DFT results

rev-vdW-DF2 run on reaction AlH3(N(CH3)3)* → AlH3* + N(CH3)3* on Al/Ni-terminated NiAl(110) precovered with 1.8 (Cp) per nm², 1.64 nm² cell (remark: this method missed its lab check on clean surfaces' barriers; only an estimate, as no saddle converged) finished: Ea from the adsorbed reactant = 0.87 eV, apparent activation barrier, referenced to the gas-phase reactant = -0.98 eV
r2SCAN meta-GGA run on C (carbon) [#227], cleavage on the (111) plane, cut between atomic planes 1.54 Å apart, reconstructed in a cell of 2.52 × 4.36 Å (remark: not checked against measurements) finished: Griffith work of fracture after relaxation (both fracture surfaces together, lowest-energy structure identified by r2SCAN) = 7.59 J m⁻²
r2SCAN molecular dynamics run on chlorine-terminated Si0.5Ge0.5 (100) in the 2×1 reconstruction with singly capped dimer atoms, recoil ejection of GeCl from the surface, kick along the outward normal to the group GeCl as a whole, which has 1 Ge-Ge and 2 Ge-Si bonds to the surface and whose Ge lies 2.07 Å below the highest atom, 1.22 nm² cell at 0 K, one trajectory after a recoil of 7.664 eV finished: force on the GeCl group directed back towards the surface at 15.04 fs = 3.02 eV/Å, force on the GeCl group directed back towards the surface at 30.61 fs = 3.96 eV/Å, force on the GeCl group directed back towards the surface at 48.22 fs = 2.06 eV/Å, force on the GeCl group directed back towards the surface at 72.8 fs = 1.15 eV/Å, force on the GeCl group directed back towards the surface at 96.65 fs = 1.03 eV/Å, force on the GeCl group directed back towards the surface at 124.47 fs = 0.91 eV/Å
DFT (PBEsol) run on Zn-doped rocksalt Al0.67Sc0.33N with 12.5% cation substitution and charge-compensating vacancies on 4.17% of the nitrogen sites, stress-free, one quasi-random Al26Sc16Zn6N46 cell (remark: the same calculation in HSE06 missed its lab check) finished: calculated energy gap (counting any defect levels) = 0.89 eV
r2SCAN+rVV10 run on a single Ir adatom at a close-packed step of Mo(110) (remark: the slab's magnetism may be an artefact) finished: adatom energy at the step bottom relative to the terrace = -0.360 eV
DD-PBE0 on HSE06 geometries run on 4H-SiC [P63mc], F on C's site next to interstitial N, 4H polytype, charge +1, spin 1/2, on the hexagonal site of C, about Cs symmetry, nucleus: Si with 4 C at 1.88 to 1.90 Å, 3.02 Å from the atom with the most spin, mean of 2 alike (remark: a lower, rearranged state exists) finished: N↑ − N↓ in the atom's Voronoi cell = 0.000 electrons
RPBE//rev-vdW-DF2 run on loss of one H atom from adsorbed CH3CHCH to the surface, forming CH3CCH* and H*, on Al-terminated Al3Ti(110) (remark: not checked against measurements) finished: ΔE of reaction with adsorbates at infinite separation = 0.30 eV
r2SCAN meta-GGA run on wurtzite zinc(II) oxide [#186], Rh-for-Zn substitution (Rh_Zn), net spin 1 μB at charge +2 and 2 μB at charge +1 (remark: such values missed their lab check) finished: effective harmonic phonon energy of the q = +2 potential energy curve in the +2/+1 configuration coordinate diagram = 27 meV, relaxation energy in charge state +1, from the equilibrium geometry of charge state +2 = 0.81 eV, SHR in charge state +1, from the geometry of charge state +2 = 24, effective harmonic phonon energy of the q = +1 potential energy curve in the +2/+1 configuration coordinate diagram = 29 meV